Computed values

ZrTi2AuN (space group #123) / r²SCAN / average spin moment per Ti atom including induced moments: 0.63 μB
RbKMoS4 (space group #11) / r2SCAN+rVV10 / average QTAIM atomic volume of Rb: 27.8 Å^3 / average QTAIM atomic volume of K: 20.7 Å^3 / average QTAIM atomic volume of Mo: 14.4 Å^3 / average QTAIM atomic volume of S: 34.0 Å^3
Y6IrCl10 (space group #2) / r2SCAN+rVV10 / ωp: 0.22 eV / root mean square (RMS) electron velocity on the Fermi surface: 0.97 ×10⁵ m/s / minimum plasma frequency: 0.14 eV / largest principal value of ωp: 0.30 eV / figure of merit ρλ along the optimal transport axis: 747 ×10⁻¹⁶ Ω m² / transport spin polarization: -93 %
Fe3Ir (space group #123) / r²SCAN / DOS at the Fermi level (SOC included): 0.34 per eV per atom / E_coh (SOC): 5.19 eV/atom